bond scission in SiH(CH3)3* to give SiH(CH3)2* and CH3* on Mo(110) with a pre-existing (CH3)3CN adlayer of density 2.9 nm⁻², 1.75 nm² cell by harmonic transition-state theory on optB88-vdW//rev-vdW-DF2 (remark: the same calculation in rev-vdW-DF2 missed its lab check on clean surfaces' barriers; only an estimate, as no saddle converged; may be too fast, as any rise to the separated fragments isn't counted) → log10 of the forward rate constant in s⁻¹ at 200 °C -1.0, log10 of the forward rate constant in s⁻¹ at 300 °C 1.0, log10 of the forward rate constant in s⁻¹ at 400 °C 2.4, common logarithm of the reaction probability per surface collision from the gas phase at 300 °C, layer blocking not included -10.7
on Ir(111), the step Ir(cyclo-CCHCHCHCH)(CO)2(a) → Ir(CO)2(a) + cyclo-CCHCHCHCH(a) by harmonic transition-state theory on r2SCAN+rVV10//rev-vdW-DF2 (remark: the same calculation in rev-vdW-DF2 missed its lab check on barriers; an adsorbate's ring lies on the surface, and has nearly left its metal) → log10 of the forward rate constant in s⁻¹ at 200 °C 3.8, log10 of the forward rate constant in s⁻¹ at 300 °C 5.6, log10 of the forward rate constant in s⁻¹ at 400 °C 6.8
the reaction CH3C* + O* → CH2C* + OH* on Rh(100) by harmonic transition-state theory on optB88-vdW//rev-vdW-DF2 (remark: the same calculation in rev-vdW-DF2 missed its lab check on barriers) → 200 °C forward rate constant per site at unit coverages, log10(k/s⁻¹) -1.4, 300 °C forward rate constant per site at unit coverages, log10(k/s⁻¹) 0.9, 400 °C forward rate constant per site at unit coverages, log10(k/s⁻¹) 2.5, log₁₀(k_−1/s⁻¹), reverse step, per site with θ = 1 for each reacting adsorbate, T = 300 °C 3.0
the reaction cyclo[CCHCHCHCHCHCHCH]* → CHCHCHCHCHCCHCH* on Al/Cu-terminated η2-CuAl(001) (axes b < c < a) by harmonic transition-state theory on rev-vdW-DF2 (remark: this method missed its lab check on barriers) → log10 of the forward rate constant in s⁻¹ at 200 °C -0.2, log10 of the forward rate constant in s⁻¹ at 300 °C 2.0, log10 of the forward rate constant in s⁻¹ at 400 °C 3.6, decadic logarithm of the backward rate coefficient in s⁻¹ at 300 °C 2.6
reaction Ru(PhEt)(chd)* → Ru(cyclo[CH2CHCHCHCHCH])(PhEt)* + H* on Ru(10-15) precovered with 1.2 PhEt per nm², 1.69 nm² cell, PhEt: ethylbenzene, chd: 1,3-cyclohexadiene by harmonic transition-state theory on r2SCAN+rVV10//rev-vdW-DF2 (remark: the same calculation in rev-vdW-DF2 missed its lab check on clean surfaces' barriers; an adsorbate's ring lies on the surface, and has nearly left its metal; may be too fast, as any rise to the separated fragments isn't counted) → log10 of the forward rate constant in s⁻¹ at 200 °C 10.4, log10 of the forward rate constant in s⁻¹ at 300 °C 10.9, log10 of the forward rate constant in s⁻¹ at 400 °C 11.3
CuI* → Cu* + I* on θ-CuAl2(001) (Al-terminated) with 21.9 Cu/nm² preadsorbed, 1.46 nm² cell by harmonic transition-state theory on r2SCAN+rVV10//rev-vdW-DF2 (remark: the same calculation in rev-vdW-DF2 missed its lab check on clean surfaces' barriers; the surface itself rearranges; the layer rearranges into a lower form than its reference; an adsorbed state may be short-lived; it may split as it lands; the layer has a lower arrangement that the search missed; the barrier may be far too high, as the path may not begin at the reactant's lowest pose; counts from the reactant's rearranged layer; the top may be too high, as its layer is in a higher form than the reactant's; the layer is metastable) → log10 of the forward rate constant in s⁻¹ at 200 °C 6.5, log10 of the forward rate constant in s⁻¹ at 300 °C 7.6, log10 of the forward rate constant in s⁻¹ at 400 °C 8.5
SiH3Cl* → SiH2Cl* + H* on Ni-precovered Ni/Si-terminated NiSi(111) (7.8 Ni/nm²), 1.16 nm² cell by harmonic transition-state theory on rev-vdW-DF2 (remark: this method missed its lab check on clean surfaces' barriers; an adsorbed state may be short-lived; it may split as it lands; the saddle is mainly another motion than the bond's breaking) → log10 of the forward rate constant in s⁻¹ at 200 °C 13.0, log10 of the forward rate constant in s⁻¹ at 300 °C 13.1, log10 of the forward rate constant in s⁻¹ at 400 °C 13.1
reaction Ni(tmeda)Cl2* + Al(CH3)3* → Ni(tmeda)Cl* + Al(CH3)3Cl* on Ni(111), tmeda: tetramethylethylenediamine by harmonic transition-state theory on rev-vdW-DF2 (remark: this method missed its lab check on barriers; the path may rise further; only an estimate, as no saddle converged) → 200 °C forward rate constant per site at unit coverages, log10(k/s⁻¹) 13.0, 300 °C forward rate constant per site at unit coverages, log10(k/s⁻¹) 13.1, 400 °C forward rate constant per site at unit coverages, log10(k/s⁻¹) 13.1
reaction Zr(CH3O)(MeCp)* → Zr(CH3O)* + (MeCp)* on Al-terminated D023-ZrAl3(110) by harmonic transition-state theory on RPBE//rev-vdW-DF2 (remark: DFT didn't follow the whole path; the saddle is mainly another motion than the bond's breaking) → log10 of the forward rate constant in s⁻¹ at 200 °C -2.7, log10 of the forward rate constant in s⁻¹ at 300 °C 0.3, log10 of the forward rate constant in s⁻¹ at 400 °C 2.5, log₁₀(k_−1/s⁻¹), reverse step, per site with θ = 1 for each reacting adsorbate, T = 300 °C 6.8
reaction Mo(N(CH3)2)4* → Mo(CH3NCH2)(N(CH3)2)3* + H* on Mo/Si-terminated tetragonal MoSi2(110) by harmonic transition-state theory on r2SCAN+rVV10//rev-vdW-DF2 (remark: the same calculation in rev-vdW-DF2 missed its lab check on barriers) → log10 of the forward rate constant in s⁻¹ at 200 °C 6.9, log10 of the forward rate constant in s⁻¹ at 300 °C 8.0, log10 of the forward rate constant in s⁻¹ at 400 °C 8.7, log₁₀(k_−1/s⁻¹), reverse step, per site with θ = 1 for each reacting adsorbate, T = 300 °C 7.2, log10 of the reactive uptake coefficient per gas-surface collision at T = 300 °C 0.0
the reaction CoH(PF3)3* → Co(PF3)3* + H* on Co/Si-terminated CoSi2(110) by harmonic transition-state theory on rev-vdW-DF2 (remark: this method missed its lab check on barriers) → log10 of the forward rate constant in s⁻¹ at 200 °C 11.1, log10 of the forward rate constant in s⁻¹ at 300 °C 11.6, log10 of the forward rate constant in s⁻¹ at 400 °C 11.9, log₁₀(k_−1/s⁻¹), reverse step, per site with θ = 1 for each reacting adsorbate, T = 300 °C 9.3
the reaction SiH3N(CH3)2* → SiH2N(CH3)2* + H* on Si-terminated Mo3Si(110) precovered with 3.7 PF3 per nm², 1.35 nm² cell by harmonic transition-state theory on rev-vdW-DF2 (remark: this method missed its lab check on clean surfaces' barriers; the layer rearranges into a higher form than its reference, and a lower one may exist; may be too fast, as any rise to the separated fragments isn't counted) → log10 of the forward rate constant in s⁻¹ at 200 °C 12.3, log10 of the forward rate constant in s⁻¹ at 300 °C 12.5, log10 of the forward rate constant in s⁻¹ at 400 °C 12.6, common logarithm of the reaction probability per surface collision from the gas phase at 300 °C, layer blocking not included 0.0
reaction Ni(tmeda)Cl2* → NiCl2* + tmeda* on Al/Ni-terminated NiAl(110) precovered with 7.3 CH3 per nm², 1.64 nm² cell, tmeda: tetramethylethylenediamine by harmonic transition-state theory on r2SCAN+rVV10//rev-vdW-DF2 (remark: the same calculation in rev-vdW-DF2 missed its lab check on clean surfaces' barriers; DFT didn't follow the whole path; may be too fast, as any rise to the separated fragments isn't counted; may be bound too weakly, as this method favours another spin) → log10 of the forward rate constant in s⁻¹ at 200 °C 6.3, log10 of the forward rate constant in s⁻¹ at 300 °C 7.5, log10 of the forward rate constant in s⁻¹ at 400 °C 8.3
the reaction SiBr3N(CH3)2* → SiBr2N(CH3)2* + Br* on Si/Ti-terminated C54-TiSi2(131) (axes a < b < c) by harmonic transition-state theory on rev-vdW-DF2 (remark: this method missed its lab check on barriers; no saddle was found on the path) → log10 of the forward rate constant in s⁻¹ at 200 °C 12.1, log10 of the forward rate constant in s⁻¹ at 300 °C 12.2, log10 of the forward rate constant in s⁻¹ at 400 °C 12.3, log10 of the reactive uptake coefficient per gas-surface collision at T = 300 °C 0.0